Computed values

| Crystal | Symmetry | Case | Theory | Remark | Result |
|---|---|---|---|---|---|
| orthorhombic Sc₂InIrO₈ | Cmmm, No. 65 | at T = 600 K | r2SCAN | - | lattice thermal conductivity within one 100 nm grain (a) 4.1 W/(m K); lattice thermal conductivity within one 100 nm grain (b) 2.9 W/(m K); lattice thermal conductivity within one 100 nm grain (c) 3.9 W/(m K) |
| rhombohedral VFe₄AlSi₂ | R3̄m, No. 166 | at T = 600 K | r2SCAN | - | median free path (heat carriers) 18 nm; median speed (heat carriers) 3.6 km/s; median lifetime (heat carriers) 6.1 ps |
| rhombohedral Na₂HfCl₆ | R3̄, No. 148 | at T = 300 K | r²SCAN+rVV10 | - | median free path (heat carriers) 7.8 nm; median speed (heat carriers) 1.5 km/s; median lifetime (heat carriers) 5.8 ps |
| monoclinic Ca₆ON₂F₃ | C2/m, No. 12 | - | r2SCAN | has imaginary modes | most imaginary phonon frequency -107 cm-1 |
| orthorhombic BaSrSn | Pnma, No. 62 | - | r²SCAN with spin–orbit coupling | The undoped crystal's own electrons and holes change the coefficient by 10 μV/K or more up to 10¹⁹ per cm³ at 600 K and up to 10²⁰ at 900 K, and the second set's often at heavier doping and lower temperature too. Those values, of which some even have their sign reversed, hang on the gap, and on giving electrons and holes the same relaxation time. r2SCAN usually makes a gap too narrow. HSE06 gives these bands a gap of 0.33 eV | undoped Seebeck coefficient (a, 300 K) 126 μV/K; undoped Seebeck coefficient (a, 600 K) 60 μV/K; undoped Seebeck coefficient (a, 900 K) 12 μV/K; undoped Seebeck coefficient (b, 300 K) -220 μV/K; undoped Seebeck coefficient (b, 600 K) -178 μV/K; undoped Seebeck coefficient (b, 900 K) -147 μV/K |
| GeSb4Te4 | P-3m1 | - | r²SCAN+rVV10 | - | states at Fermi level with spin-orbit coupling 0.017 per eV per atom |
| orthorhombic NbOF₃ | P2₁2₁2₁, No. 19 | - | r2SCAN | - | static dielectric constant 10.7 |
| LiCaVO4 | Cmcm | - | r2SCAN | - | mean phonon frequency (Li) 330 cm-1; mean phonon frequency (Ca) 226 cm-1; mean phonon frequency (V) 419 cm-1; mean phonon frequency (O) 428 cm-1 |